baddeleyite TiO$_{2}$
functional: DFT-PBE
cell parameter a: 4.855 Å
unit-cell edge length b: 4.909 Å
lattice parameter c: 5.099 Å
calculated density: 4.436 g/cc
average nearest-neighbor distance: 1.915 Å
angle between the a and c axes of the conventional cell: 100.2 degrees
lab value: density 4.72 g/cm³ (akaogiite)

InGaPSb (P3m1), Sn on the Ga site (next to 4 P), 25% Sn-doped
functional: DFT (r2SCAN)
remark: doubtful
total magnetization of the cell: 0.116 Bohr magnetons
maximum spin magnetic moment on a single atom: 0.036 Bohr magnetons

AlB$_{3}$As$_{4}$ (P-43m)
functional: PET-OMat-S (machine-learned potential)
G$_{VRH}$: 74.88 GPa
modulus of elasticity (Hill average): 181.2 GPa
mixing energy relative to BAs and AlAs in the F-43m structure: 203.1 meV per atom
Poisson's ratio (Hill): 0.210
Vickers hardness (empirical model): 11.31 GPa
polycrystalline longitudinal elastic wave velocity v$_{l}$: 6.693 km s⁻¹

TiVSi$_{4}$(010) slab (P2$_{1}$/m), 7.1 Å thick
functional: DFT (r2SCAN)
workfunction: 4.58 eV